First-principles data

When a free-standing 0.81 nm diameter [110] nanowire of NiSi2 in Fm-3m (15 atoms per repeat, as Ni5Si10) is calculated with r²SCAN (remark: not checked against measurements; magnetic here, unlike the bulk, perhaps spuriously), the E − E_bulk per atom at 0 K is 0.664 eV atom⁻¹ and the energy relative to bulk, normalised to the nominal surface area (T = 0 K) is 1.65 J/m2.
When a C atom (bonded to H, 2 C and Ru; one of 4 alike) of intact adsorbed tricarbonyl(1,3-cyclohexadiene)ruthenium on hydroxylated monoclinic HfO2(-111), with 2.3 terminal OH and 2.3 bridging OH per nm² (coverage 0.76 per nm²) is calculated with HSE06 ΔSCF on r2SCAN+rVV10 geometries (remark: its lab check passed, but had no case like this), the C 1s core ionization energy (relative to the vacuum level of the surface with no adsorbate, calibrated using one experimental peak) is 289.95 eV.
We ran rev-vdW-DF2 on MoCl5 over a complete fcc-hollow H adlayer on Ru(0001) (0.99 intact molecules per nm²) (remark: not checked against measurements) and found that its binding energy to the surface (negative if bound) is -0.66 eV.
We ran B2GP-PLYP-D3(BJ)//ωB97X-D3(BJ) on the electron-induced cleavage of a free SnCl3(OH) molecule into neutral SnCl3, the OH⁺ fragment ion and 2 outgoing electrons (remark: not checked against measurements) and found that its thermodynamic energy threshold E_thr at 0 K is 16.50 eV.
When tricarbonyl(trimethylenemethane)ruthenium adsorbed on a full inhibitor layer of butanethiol (bound by BuSH → C4H9* + S* + ½ H2; 2.7 per nm²), less one molecule per cell, on clean (110) surface of tungsten (slab cell with a surface area of 1.48 nm²) is calculated with rev-vdW-DF2//r2SCAN+rVV10 (remark: not checked against measurements; the inhibitors move aside, over an unknown barrier), the molecular ΔE_ads (negative for binding) is -3.52 eV.
We ran r2SCAN+rVV10 on P21/c-phase ZrO2 doped with silicon (6.25% of cations) and containing uncompensated oxygen vacancies (3.12% of oxygen sites) (zero stress, one Zr30Si2O62 special quasirandom structure (SQS)) and found that its lattice parameter β of the monoclinic cell is 100 degrees and its V per cation is 35.08 Å³.
When an isolated Mn⁰–Mn⁰ atom pair (lowest state found, E(AB) − E(A) − E(B)) is calculated with scalar-relativistic LDA (remark: not checked against measurements), the pair potential V(r) at r = 1.8 Å is -0.731 eV, the pair potential V(r) at r = 2 Å is -0.727 eV, the pair potential V(r) at r = 2.2 Å is -0.769 eV and the pair potential V(r) at r = 2.4 Å is -1.067 eV.
When O interstitial near the SiO2/Si3N4 interface (1.9 Å inside a-SiO2 from interface 1, Si coordination number 2 (q = +2) and 2 (q = -2)) is calculated with HSE (remark: one site in one model; a metastable level; includes a wider rearrangement of the stack; the defect moves or rebonds away from this site; this method missed its lab check), the (0/-1) charge transition level above the a-Si3N4 VBM is 3.50 eV, the trap level (0/-1) below EC of a-Si3N4 is 0.94 eV, the (0/-1) charge transition level above the a-SiO2 VBM is 5.91 eV and the trap level (0/-1) below EC of a-SiO2 is 1.56 eV.
When an O atom (bonded to 1 In, 2 Ga and 1 Zn at 1.92 to 2.15 Å) in amorphous InGaZnO4 generated with a cooling rate of 270 K/ps (quenched structure 4, no defects) is calculated with r2SCAN with semicore states (remark: such values missed their lab check; a learned potential made the glass), the ¹⁷O quadrupole coupling constant (C_Q) is -1.32 MHz.
We ran G₀W₀@r2SCAN + r2SCAN relaxation energies on Li incorporated on the Si sublattice in alpha-quartz silica in P3221, trigonal (remark: not converged with the cell's size; the host's gap may be too narrow; the carriers probably lie mostly on the host's atoms; not checked against measurements) and found that its triple donor level (3+/2+) above Ev is 2.42 eV.
When Ti in place of Hf at the 180° domain wall on (010) in polar orthorhombic (Pca21) HfO2 (with the tetragonal pattern kept and the polar layers in register, charge 0, defect at (0, 0, 0) of the non-polar parent's cell, one defect per 53 Å² of wall, wall moving with oxygen staying in its cation tetrahedron) is calculated with r2SCAN on r2SCAN+rVV10 geometries (remark: not checked against measurements), the barrier to the wall stepping through the defect in the more favorable direction is 0.228 eV, the Ea for the wall step through the defect, harder direction is 0.401 eV, the highest overall energy barrier for domain-wall motion past the defect in the easier direction is 0.598 eV, the Ea for domain-wall motion past the defect (overall, hard direction) is 0.599 eV and the clean-wall barrier for an equal wall area is 0.282 eV.
We ran a collision-limit estimate on r2SCAN-D4//PBE0-D3(BJ) on the gas-phase reaction In(dmap)3 → In(dmap)2 + dmap (dmap: 1-dimethylamino-2-propoxo) (remark: not checked against measurements) and found that its upper bound on log10(k∞/s⁻¹) at 200 °C is -11.6, its upper bound on log10(k∞/s⁻¹) at 300 °C is -5.7 and its upper bound on log10(k∞/s⁻¹) at 400 °C is -1.6.
When an O vacancy near the interface of amorphous SiO2 on monolayer MoS2 (2.5 Å into the amorphous SiO2 from interface 1, total charge 0, reaction: Si-Si + H2O → Si-OH + H-Si) is calculated with HSE06+D3(BJ) (remark: one path at one site in one model; not checked against measurements), the ETS − E(site⁰) − E(H2O, gas) is 0.51 eV and the EFS − E(site⁰) − E(H2O, gas) is -2.80 eV.
We ran r2SCAN-D4//ωB97X-D3(BJ) on the gas-phase dissociative electron attachment e⁻ + Mo(NtBu)2(NMe2)2 → Mo(NtBu)(NMe2)2 + NtBu⁻ (remark: not checked against measurements; a ground state's spin is unsure) and found that its thermodynamic energy threshold E_thr at 0 K is 4.67 eV.
When HfCl4 adsorbed on a full inhibitor layer of butylphosphonic acid (bound by BuPO3H2 + OH* → PC4H10O3* + H2O; 5.6 per nm²), less one molecule per cell, on Cu2O(100) slab with 5.6 bridge-bonded OH per nm² (native Cu oxide model) (slab cell with a surface area of 1.43 nm²) is calculated with transition-state theory on r2SCAN+rVV10 (remark: not checked against measurements; the adsorbed precursor has a lower state, perhaps behind a barrier; the reference layer relaxed to a lower form; with estimated vibrations), the molecular desorption activation energy from the local Arrhenius slope at 250 °C is 0.39 eV, the base-10 logarithm of the Arrhenius A factor for non-dissociative desorption in s⁻¹ at 250 °C is 16.5, the lg(k_des/s⁻¹), molecular desorption, T = 150 °C is 11.8 and the lg(k_des/s⁻¹), molecular desorption, T = 250 °C is 12.8.
We ran PW6B95-D3(BJ)//ωB97X-D3(BJ) (ωB97X-V for some structures) on the reactant complex of the gas-phase ligand exchange Ni(tmeda)Cl2 + Si2H6 → NiH(tmeda)Cl + SiH3SiH2Cl (triplet; tmeda: tetramethylethylenediamine) (remark: not checked against measurements) and found that its enthalpy at 298 K with respect to the infinitely separated reactants is -31.3 kJ/mol.